According to DFT (LDA), Ca3Hg2As3P (Cm, #8) (remark: doubtful: it includes the strain energy of another functional's geometry) has a heat of formation of -0.77 eV per atom.
According to DFT-PBEsol, a neutral Fr vacancy in Fr2HgF6 (Fm-3m, #225) (36-atom supercell, elemental reference states) has an energy of formation of 5.82 eV.
At the optB86b-vdW level, Ru at the Ir position in IrGaAl4 (Fddd, #70) (1-in-4 replacement) shows a density of states N(E) averaged over approximately EF ± 0.4 eV of 0.343 states/eV per atom.
At the r2SCAN+rVV10 level, a neutral native Pb interstitial in Ba3Ti2PbO9 (Amm2, #38) (30-atom supercell, elemental reference states) (remark: doubtful: the cell, or its vacuum, may be too small for this result) shows an energy of formation of 8.94 eV.
At the DFT-HSE06 level, SnSiGeSe6 (C2, #5) shows a mass per unit volume of 4.407 g/cm3, a mean nearest-neighbour (NN) spacing of 2.333 Å, a lattice constant a of 13.53 Å, a lattice parameter b of 13.71 Å, a unit-cell edge length c of 6.259 Å and a β angle of the conventional unit cell of 115.8 °.
At the DFT-r2SCAN level, Cu at the Nb position in NbIr3 (Pm-3m, #221) (1-in-8 replacement) shows a lattice constant a of 3.888 Å, a mean dopant–neighbour distance over the 12 closest atoms of 2.745 Å and a relative change in mean atomic volume of -0.840 %.
According to optB88-vdW, Ge at the Si position in V4SiSb2 (C2/c, #15) (1-in-4 replacement) (remark: doubtful: it includes the strain energy of another functional's geometry) has a ΔE_sub of 1.03 eV.
At the DFT-r2SCAN level, an ordered TiIn0.5Al0.5(110) slab (P4/mmm, #123) (8.1 Å thick) shows a work function of 4.13 eV.
According to TASK, a ScPdP(001) slab (Pnma, #62) (3.7 Å thick) has an electron affinity χ of 3.06 eV.
At the DFT-PBEsol level, the (100) surface of SrPdMnGe2 (I-4m2) (6.4 Å film) shows a density of states N(E) averaged over approximately EF ± 0.2 eV of 0.559 states/eV per atom, a spin polarisation in the vicinity of the Fermi level of -14.43 % and a maximum local spin moment of 3.374 Bohr magnetons.
According to DFT-r2SCAN, a neutral Al vacancy (site 1 of 3) in LaY2Al9 (C2/m) (36-atom cell) has an average nearest-neighbor outward relaxation at the defect site of -0.097 Å and a maximum host-atom displacement Δr_max of 0.109 Å.
According to DFT-HSE06, an Al5NP3As(010) slab (Imm2, #44) (7.5 Å thick) (remark: doubtful: it includes the strain energy of another functional's geometry) has a surface energy per unit area of 0.86 J/m2.